First-principles data

When monoclinic ScPtZn11 [C2/m] is calculated with DFT (r2SCAN), the EFG Vzz (Sc) is -0.61 ×10²¹ V/m², the scandium electric field gradient (EFG) asymmetry parameter is 0.59, the magnitude of the Sc quadrupole coupling constant is 3.26 MHz and the highest ν_NQR(Sc) is 0.674 MHz.
When NaCaCuF6 [P-31c] is calculated with DFT (r2SCAN), the electron eff. mass (ab plane) is 24 mₑ and the me* along c is 12 mₑ.
When C10H18O4Sn2 [P-1] is calculated with r2SCAN+rVV10, the average Bader charge of Sn is 1.82 e, the average Bader charge of H is 0.04 e, the average Bader charge of C is 0.08 e and the average Bader charge of O is -1.28 e.
When cubic Fe4Sb12Te [Im-3] is calculated with DFT (r2SCAN), the absolute value of the spin moment μS at the Fe site (SOC included) is 2.02 Bohr magnetons.